Calculations on Zr2TiPtSi4 (space group Pm) with PET-OMat-S (machine-learned potential) yield a bulk modulus of 141 GPa.
Calculations on GaTiW6 (space group Amm2, No. 38) with r2SCAN+SOC yield a volume of 16 Å³ per atom.
With r2SCAN, we obtain for Ba2LuO6P (space group Fm-3m, No. 225) ((001)-plane biaxial strain: +1.6%, cell clamped out of plane) a calculated band gap of 4.8 eV.
With PBEsol, we obtain for ordered PtS0.5Se0.5 (space group P-4m2, No. 115) a lowest optical phonon at the zone centre (negative if imaginary) of 97.65 cm⁻¹.
With r2SCAN, we obtain for CN3Ta4 (space group P2/m, No. 10) a formation energy of -1.1 eV per atom.
Calculations on A15 Mo3Sn (space group Pm-3n) with r2SCAN yield a density of states within about 0.2 eV of the Fermi level of 0.566 states/eV per atom.
With r2SCAN+D3(BJ), we obtain for C2F4Lu3Sc (space group Cm, No. 8) a formation energy of -2.7 eV per atom.
Calculations on SnGe5C2 (space group Cmm2) with PET-OMAD-S (machine-learned potential) (remark: without LO-TO splitting) yield a highest zone-center phonon of 542 cm⁻¹.